According to DFT (PBEsol), a Ca atom occupying a Ba lattice site in Ba₂SrHf₂O₇ (I4/mmm, #139) (1 in every 4 substituted) has a substitution energy of 0.53 eV. According to HSE06 hybrid DFT, Al2B5N7 (Cm) has a computed widest gap near the Fermi level of 3.056 eV and a computed gap between filled and empty levels of 3.056 eV. At the rev-vdW-DF2 level, a vanadium atom occupying a Ta lattice site in TiTaCo₂Al₄ (P4mm, #99) (1 in every 4 substituted) shows a density of states within about 0.4 eV of the Fermi level of 0.713 states/eV per atom. According to rev-vdW-DF2, NbW₃S₈ (Pm, #6) (remark: doubtful: it includes the strain energy of another functional's geometry) has a formation energy of -1.11 eV per atom. According to DFT (PBEsol), LaAl₂C₂ (P-3m1, #164) has an elastic constant C33 of 283.5 GPa, an elastic constant C44 of 137.1 GPa, a Poisson's ratio (Hill average) of 0.180, a longitudinal speed of sound in a polycrystal of 7.566 km/s, a transverse speed of sound in a polycrystal of 4.728 km/s and an elastic Debye temperature of 646.8 K. At the HSE12 level, the (110) surface of Sc5Ru4Au (P4/mmm) (9.1 Å film) shows a computed band gap of 0.00 eV. At the r2SCAN meta-GGA level, a Pt atom occupying an Ir lattice site (site 2 of 3) in MoIr₂Co (Amm2, #38) (1 in every 16 substituted) shows a lattice constant a of 4.313 Å, a lattice constant b of 5.438 Å, a lattice constant c of 9.348 Å, a mean distance from the doped site to its 12 nearest neighbours of 2.702 Å and a change in volume per atom of 0.272 %. At the r²SCAN+D3(BJ) level, a two-dimensional (2D) nanosheet of Sb₂Te₃ (P-3m1, #164) (1 layer thick) shows a formation energy of -0.07 eV per atom. At the SOGGA level, a Ni atom occupying a Cu lattice site in Hf₄CuP (P4/mcc, #124) (1 in every 4 substituted) (remark: doubtful: it includes the strain energy of another functional's geometry) shows a substitution energy of -0.61 eV. According to DFT (PBEsol), Sc₆Zn₆Sn₂Si (C2/m, #12) has a formation energy of -0.49 eV per atom. According to EAM (force field), AgAl₆ (R-3m, #166) has a shear modulus (Hill average) of 27.37 GPa, a Young's modulus (Hill average) of 74.18 GPa, an elastic constant C11 of 125.1 GPa, an elastic constant C12 of 68.10 GPa, an elastic constant C13 of 64.06 GPa and an elastic constant C33 of 125.4 GPa. According to HSE06 hybrid DFT, the (110) face of VWMoRu (F-43m, #216) (6.5 Å thick) has a density of states within about 0.2 eV of the Fermi level of 0.680 states/eV per atom. According to r2SCAN meta-GGA, a Ge atom occupying an In lattice site (site 1 of 3) in In₂S₃ (I4₁/amd, #141) (1 in every 16 substituted) (remark: doubtful) has a computed widest gap near the Fermi level of 0.758 eV. When undoped In2S3 (β, I41/amd) is measured, the band gap is 2.0 eV. According to r2SCAN meta-GGA, a Hg atom occupying a Zn lattice site in hexagonal ZnTe (P6₃mc, #186) (1 in every 18 substituted) has a substitution energy of 0.83 eV. At the DD-RSH-CAM level, a Ga atom occupying a Mg lattice site in akimotoite (MgSiO₃) (R-3, #148) (1 in every 14 substituted) shows a computed widest gap near the Fermi level of 5.481 eV, a computed gap between filled and empty levels of 3.454 eV, a net spin moment of the cell of 1 μB and a largest spin moment on one atom of 0.262 μB. Experiment gives undoped MgSiO3 (enstatite, Pbca) a band gap of 8.8 eV (300 K, normal-incidence specular reflectance). At the r²SCAN+SOC level, Zr substituting for La in LaRuAsO (P4/nmm) (25% Zr) shows a density of states within about 0.4 eV of the Fermi level of 0.231 states/eV per atom. At the MACE-MPA-0 (machine-learned potential) level, CoAg (P-3m1) shows a lowest optical phonon at the zone centre (negative if imaginary) of 43.78 cm⁻¹. At the DFT (PBEsol) level, La₄Zn₂In (R-3m, #166) shows a lattice constant a of 5.223 Å and a lattice constant c of 25.08 Å. According to HSE06 hybrid DFT, the (100) face of BaMgSnAs₂ (Cmc2₁, #36) (4.5 Å thick) has an ionization potential of 3.77 eV. According to v2-sregTM, a neutral La vacancy (next to 3 As, 3 Ge and 8 La) in La10Ge3As3 (P31m) (48-atom cell) has a density of states within about 0.4 eV of the Fermi level of 0.959 states/eV per atom. At the r²SCAN+rVV10 level, a sheet of MnCoTe2 (P-4m2) (3 layers) shows a net magnetic moment of 1.34 μB per atom. At the HSE06 hybrid DFT level, a neutral Ba-site vacancy (6-fold site) in Ba₂Cd₂Sb₃ (C2/m, #12) (28-atom supercell, elemental reference states) (remark: doubtful: it includes the strain energy of another functional's geometry) shows a formation energy of 4.17 eV. At the DFT (PBEsol) level, the (110) face of TaV₂W₃ (P4/mmm, #123) (8.8 Å thick) shows a density of states within about 0.2 eV of the Fermi level of 0.886 states/eV per atom. At the DFT (PBEsol) level, a neutral Sc-site vacancy in Sc₂TiZnN (P4/mmm, #123) (30-atom supercell, elemental reference states) shows a formation energy of 3.42 eV.